Calculated properties

With MS0, we obtain for Bi2ZnNi9 (P4/mmm) a magnetic moment of 0.33 μ_B/atom.
Calculations on Zn3Be3SeTe5 (P3m1) with PBEsol yield a lowest optical-branch frequency at the BZ center (negative for an imaginary mode) of 29.06 1/cm.
With r2SCAN, we obtain for Pd2LiSb (Fm-3m) (on the lattice of YPd2Sb) a computed E_gap of 0.00 eV.
With MACE-MPA-0 (machine-learned potential), we obtain for Cu3Pt2Co2 (R3m) a cell volume per atom of 13.1 Å³/atom.
Calculations on Pd6CoFe5 (Immm) with EAM (force field) yield a cell volume per atom of 13.3 Å³/atom.
Calculations on Ni5Rh3 (I-4m2) with PBEsol yield a cell volume per atom of 11.7 Å³/atom.
With OFR2, we obtain for Nb3TiGe2Sn2 (P3m1) a cell volume per atom of 19.4 Å³/atom.
With HSE06, we obtain for Ru2LaSi2 (I4/mmm) (on the lattice of URu2Si2) a DOS within ~0.2 eV of E_F of 0.310 states/eV per atom.